First-principles data

We ran r2SCAN+rVV10 on the (110) face of HfCoNiGa (F-43m, No. 216) (thickness t = 4.2 Å) and found that its spin polarisation near the Fermi level is 9.85 % and its largest single-site spin moment (m_max) is 1.239 μB.
When Pd substituting for Cu (next to 4 Cr and 8 Pt) in CrPt4Cu3 (C2/m) (1 in 12) is calculated with HSE12s (remark: doubtful: the average over energy may be far from the value at the Fermi level itself, and can even change the other way), the spin polarisation near the Fermi level is 13.53 %.
We ran GAM on a neutral Cr vacancy (VCr) (site 2 of 2) in Cr₄AuGaC₂ (P-6m2, No. 187) (periodic cell with 32 atoms) (remark: doubtful) and found that its spin polarisation near the Fermi level is 24.16 %, its cell spin magnetic moment is 11.28 μB and its largest single-site spin moment (m_max) is 1.953 μB.
When the (101) surface of Mg4FeRh5 (P4/mmm) (12.0 Å film) is calculated with r2SCAN (remark: doubtful), the spin polarisation near the Fermi level is 9.01 %.